DFT results

Q: What does HSE06 give for Al7Ga7O12F2 [R-3, #148] (dopants far apart)?
A: The density of electronic states g(E) within roughly 0.4 eV on either side of the Fermi level is 0.084 states/eV per atom.

Q: What does BEEF-vdW give for Zn(Sn) (site 1 of 2) in Sn3Pt12Ti [P4/mmm, #123] (substituted fraction x = 1/6)?
A: The density of electronic states g(E) within roughly 0.4 eV on either side of the Fermi level is 0.446 states/eV per atom.

Q: What does GGA-PBEsol give for a slab model of the (100) surface of ZnHgS2 (thickness: approx. 10 Å, indexing: ordered cell, substitution: Se for outermost S)?
A: The E_vac − E_CBM is 4.43 eV.

Q: What does GGA-PBEsol give for a neutral Zn-on-Al antisite (site 1 of 3) in Ba2MgZn3Al4 [P-4m2] (30-atom cell, from the pure elements)?
A: The defect formation energy is 0.29 eV.

Task: estimate the r²SCAN result for Y5Ir2Pb [Fmmm].
Answer: density of electronic states g(E) within roughly 0.4 eV on either side of the Fermi level 0.884 states/eV per atom

Task: estimate the GGA-PBEsol result for Ta3NbCr3 [P-6m2].
Answer: V/N 15.1 A^3/atom

Task: estimate the HSE06 result for the In2ZnAg2S5 (0 1 0) surface [Cm, #8] (4.0 Å thick).
Answer: IP 6.15 eV

Q: What does PET-OMAD-S (machine-learned potential) give for the half-Heusler ZnLiAs (1 1 0) surface (16.6 Å thick)?
A: The γ_surf is 0.58 J/m2.

Q: What does EAM (force field) give for the Cu4Ag3 (0 1 0) surface [Cm, #8] (5.5 Å thick)?
A: The γ_surf is 1.23 J/m2.

Task: estimate the MACE-MPA-0 (machine-learned potential) result for neutral V(Hg) in HgCdSTe [I2_12_12_1, #24] (32-atom supercell, referenced to the pure elements).
Answer: defect formation energy 1.02 eV

Q: What does GGA-PBEsol give for Hf5VRu4 [P4/mmm] (remark: not the ground state; doubtful)?
A: The ΔE_f is -0.57 eV per atom.

Q: What does HISS give for Sc4Y2AsS5 [P1, #1]?
A: The V/N is 19.1 A^3/atom.